When RuMoNbZr (F$\bar{4}$3m, No. 216) is calculated with TM, the density of states within about 0.2 eV of the Fermi level is 0.816 states/eV per atom and the mean Fermi velocity is 4.043 10⁵ m/s.